First-principles data

H-passivated Si0.5Ge0.5(100)-2×1 (1 H/dimer atom) at an added O coverage of 1.6 atoms nm⁻², 1.23 nm^2 surface supercell by r2SCAN+rVV10 (remark: a rebuilt layer, which a real surface needn't reach; from a provisional projection; one random arrangement of the alloy) => mean O-Si ICOHP (added O bonded to 2 Si) -8.32 eV, mean O-Si bond order ICOBI (added O bonded to 2 Si) 0.76